Relaxed structures from a DFT study of HCO adsorbed on Si-terminated ZrSi2(021) (axes c < a < b)

They can include metastable forms and reference structures, such as a clean host or a free molecule. Learned potentials proposed many of the starting structures, and made any amorphous part.

A slab (CHOSi36Zr18), relaxed in rev-vdW-DF2 with the first 30 atoms held:
57
Lattice="9.9472 0 0 -3.7619 9.2084 0 0 0 25" pbc="T T F"
Si 2.498 0.55 6
Si 4.559 3.619 6
Si 6.621 6.689 6
Si 7.399 1.712 6.352
Si -0.487 4.781 6.352
Si 1.575 7.851 6.352
Zr 9.669 0.187 7.045
Zr 1.783 3.256 7.045
Zr 3.845 6.326 7.045
Zr 4.782 1.242 7.301
Zr 6.844 4.311 7.301
Zr -1.041 7.381 7.301
Si -0.833 2.787 7.994
Si 1.229 5.856 7.994
Si 3.291 8.926 7.994
Si 2.007 0.879 8.345
Si 4.068 3.949 8.345
Si 6.13 7.018 8.345
Si 5.917 2.707 9.291
Si -1.969 5.777 9.291
Si 0.093 8.846 9.291
Si 8.756 0.8 9.642
Si 0.871 3.869 9.642
Si 2.932 6.939 9.642
Zr 3.141 2.345 10.335
Zr 5.202 5.414 10.335
Zr -2.683 8.484 10.335
Zr 6.14 0.33 10.591
Zr 8.202 3.4 10.591
Zr 0.316 6.469 10.591
Si 0.512 1.886 11.268
Si 2.584 4.928 11.314
Si 4.627 8.024 11.275
Si -2.481 6.142 11.636
Si -0.435 9.187 11.65
Si 5.367 3.063 11.697
Si 7.184 1.864 12.646
Si -0.668 4.914 12.59
Si 1.388 7.958 12.588
Si 4.337 6.092 12.948
Si 2.236 2.926 12.975
Si -3.603 9.091 12.962
Zr 6.605 4.512 13.65
Zr -1.294 7.541 13.648
Zr 4.494 1.356 13.659
Zr -0.398 2.519 13.848
Zr 1.664 5.562 13.892
Zr 3.706 8.652 13.87
Si 1.739 0.964 14.498
Si 3.905 4.082 14.489
Si 5.93 7.205 14.524
Si -0.861 5.04 14.938
Si 1.191 8.092 14.934
Si 7.105 1.997 15.056
O 4.376 2.709 15.498
C 5.768 3.252 15.567
H 5.919 3.689 16.566

A slab (CHOSi36Zr18), relaxed in rev-vdW-DF2 with the first 30 atoms held:
57
Lattice="9.9472 0 0 -3.7619 9.2084 0 0 0 25" pbc="T T F"
Si 2.498 0.55 6
Si 4.559 3.619 6
Si 6.621 6.689 6
Si 7.399 1.712 6.352
Si -0.487 4.781 6.352
Si 1.575 7.851 6.352
Zr 9.669 0.187 7.045
Zr 1.783 3.256 7.045
Zr 3.845 6.326 7.045
Zr 4.782 1.242 7.301
Zr 6.844 4.311 7.301
Zr -1.041 7.381 7.301
Si -0.833 2.787 7.994
Si 1.229 5.856 7.994
Si 3.291 8.926 7.994
Si 2.007 0.879 8.345
Si 4.068 3.949 8.345
Si 6.13 7.018 8.345
Si 5.917 2.707 9.291
Si -1.969 5.777 9.291
Si 0.093 8.846 9.291
Si 8.756 0.8 9.642
Si 0.871 3.869 9.642
Si 2.932 6.939 9.642
Zr 3.141 2.345 10.335
Zr 5.202 5.414 10.335
Zr -2.683 8.484 10.335
Zr 6.14 0.33 10.591
Zr 8.202 3.4 10.591
Zr 0.316 6.469 10.591
Si 0.514 1.884 11.287
Si 2.573 4.951 11.287
Si 4.625 8.03 11.29
Si 5.407 3.035 11.649
Si -2.45 6.1 11.633
Si -0.403 9.194 11.649
Si 7.245 1.8 12.583
Si -0.641 4.885 12.6
Si 1.435 7.959 12.583
Si 2.282 2.922 13.025
Si 4.307 5.998 13.008
Si -3.562 9.092 13.008
Zr 4.579 1.378 13.64
Zr 6.636 4.418 13.594
Zr -1.218 7.533 13.594
Zr -0.383 2.486 13.878
Zr 1.678 5.554 13.878
Zr 3.723 8.635 13.953
Si 6.141 7.011 14.372
Si 1.832 0.988 14.55
Si 3.902 4.07 14.55
Si 7.033 1.997 14.917
Si -0.877 5.043 14.935
Si 1.173 8.081 14.917
C 5.416 7.497 16.042
O 4.363 8.202 16.043
H 5.839 7.213 17.029

A slab (CHOSi36Zr18), relaxed in rev-vdW-DF2 with the first 30 atoms held:
57
Lattice="9.9472 0 0 -3.7619 9.2084 0 0 0 25" pbc="T T F"
Si 2.498 0.55 6
Si 4.559 3.619 6
Si 6.621 6.689 6
Si 7.399 1.712 6.352
Si -0.487 4.781 6.352
Si 1.575 7.851 6.352
Zr 9.669 0.187 7.045
Zr 1.783 3.256 7.045
Zr 3.845 6.326 7.045
Zr 4.782 1.242 7.301
Zr 6.844 4.311 7.301
Zr -1.041 7.381 7.301
Si -0.833 2.787 7.994
Si 1.229 5.856 7.994
Si 3.291 8.926 7.994
Si 2.007 0.879 8.345
Si 4.068 3.949 8.345
Si 6.13 7.018 8.345
Si 5.917 2.707 9.291
Si -1.969 5.777 9.291
Si 0.093 8.846 9.291
Si 8.756 0.8 9.642
Si 0.871 3.869 9.642
Si 2.932 6.939 9.642
Zr 3.141 2.345 10.335
Zr 5.202 5.414 10.335
Zr -2.683 8.484 10.335
Zr 6.14 0.33 10.591
Zr 8.202 3.4 10.591
Zr 0.316 6.469 10.591
Si 0.516 1.893 11.281
Si 2.571 4.949 11.274
Si 4.629 8.02 11.307
Si 5.409 3.036 11.645
Si -2.452 6.108 11.636
Si -0.406 9.194 11.654
Si 7.239 1.799 12.605
Si -0.636 4.89 12.587
Si 1.432 7.968 12.588
Si 2.28 2.933 13.01
Si 4.299 5.96 12.967
Si -3.551 9.089 13.012
Zr 4.58 1.387 13.634
Zr 6.633 4.433 13.586
Zr -1.221 7.538 13.616
Zr -0.384 2.498 13.879
Zr 1.68 5.56 13.867
Zr 3.77 8.621 14.003
Si 6.079 7.017 14.379
Si 1.845 1.015 14.539
Si 3.898 4.068 14.544
Si 7.015 2.026 14.932
Si -0.866 5.04 14.923
Si 1.198 8.094 14.923
C 4.988 7.437 15.838
O 4.526 8.628 16.045
H 4.658 6.633 16.526

A slab (CHOSi36Zr18), relaxed in rev-vdW-DF2 with the first 30 atoms held:
57
Lattice="9.9472 0 0 -3.7619 9.2084 0 0 0 25" pbc="T T F"
Si 2.498 0.55 6
Si 4.559 3.619 6
Si 6.621 6.689 6
Si 7.399 1.712 6.352
Si -0.487 4.781 6.352
Si 1.575 7.851 6.352
Zr 9.669 0.187 7.045
Zr 1.783 3.256 7.045
Zr 3.845 6.326 7.045
Zr 4.782 1.242 7.301
Zr 6.844 4.311 7.301
Zr -1.041 7.381 7.301
Si -0.833 2.787 7.994
Si 1.229 5.856 7.994
Si 3.291 8.926 7.994
Si 2.007 0.879 8.345
Si 4.068 3.949 8.345
Si 6.13 7.018 8.345
Si 5.917 2.707 9.291
Si -1.969 5.777 9.291
Si 0.093 8.846 9.291
Si 8.756 0.8 9.642
Si 0.871 3.869 9.642
Si 2.932 6.939 9.642
Zr 3.141 2.345 10.335
Zr 5.202 5.414 10.335
Zr -2.683 8.484 10.335
Zr 6.14 0.33 10.591
Zr 8.202 3.4 10.591
Zr 0.316 6.469 10.591
Si 0.502 1.882 11.276
Si 2.59 4.947 11.296
Si 4.64 8.028 11.255
Si -0.441 9.19 11.641
Si 5.382 3.064 11.689
Si -2.488 6.133 11.652
Si 7.193 1.839 12.637
Si -0.659 4.906 12.587
Si 1.39 7.974 12.572
Si 2.267 2.903 13.011
Si 4.334 6.021 12.979
Si -3.566 9.092 12.984
Zr -1.27 7.545 13.645
Zr 4.546 1.337 13.656
Zr 6.637 4.501 13.663
Zr 3.737 8.601 13.842
Zr -0.391 2.505 13.889
Zr 1.647 5.583 13.85
Si 1.789 0.985 14.537
Si 3.828 4.146 14.495
Si 5.957 7.176 14.499
Si -0.841 5.054 14.932
Si 1.232 8.091 14.918
Si 7.082 1.852 15.024
C 5.329 3.666 15.512
O 5.469 2.196 15.623
H 5.438 4.114 16.511

A slab (CHOSi36Zr18), relaxed in rev-vdW-DF2 with the first 30 atoms held:
57
Lattice="9.9472 0 0 -3.7619 9.2084 0 0 0 25" pbc="T T F"
Si 2.498 0.55 6
Si 4.559 3.619 6
Si 6.621 6.689 6
Si 7.399 1.712 6.352
Si -0.487 4.781 6.352
Si 1.575 7.851 6.352
Zr 9.669 0.187 7.045
Zr 1.783 3.256 7.045
Zr 3.845 6.326 7.045
Zr 4.782 1.242 7.301
Zr 6.844 4.311 7.301
Zr -1.041 7.381 7.301
Si -0.833 2.787 7.994
Si 1.229 5.856 7.994
Si 3.291 8.926 7.994
Si 2.007 0.879 8.345
Si 4.068 3.949 8.345
Si 6.13 7.018 8.345
Si 5.917 2.707 9.291
Si -1.969 5.777 9.291
Si 0.093 8.846 9.291
Si 8.756 0.8 9.642
Si 0.871 3.869 9.642
Si 2.932 6.939 9.642
Zr 3.141 2.345 10.335
Zr 5.202 5.414 10.335
Zr -2.683 8.484 10.335
Zr 6.14 0.33 10.591
Zr 8.202 3.4 10.591
Zr 0.316 6.469 10.591
Si 0.511 1.88 11.293
Si 2.575 4.952 11.286
Si 4.64 8.042 11.294
Si -2.466 6.118 11.645
Si -0.417 9.152 11.626
Si 5.398 3.056 11.659
Si -0.647 4.867 12.595
Si 1.443 7.974 12.608
Si 7.203 1.841 12.677
Si -3.509 9.04 12.932
Si 2.214 2.952 12.992
Si 4.308 6.018 13.027
Zr 4.434 1.377 13.559
Zr 6.609 4.515 13.604
Zr -1.244 7.505 13.609
Zr -0.406 2.394 13.947
Zr 1.644 5.586 13.898
Zr 3.845 8.703 13.982
Si 1.867 0.985 14.467
Si 3.847 4.082 14.52
Si 5.993 7.099 14.5
Si -0.881 4.973 14.927
Si 1.235 8.149 14.935
Si 6.476 2.156 15.059
O 8.884 0.95 15.469
C 7.604 0.962 15.881
H 7.394 0.428 16.822
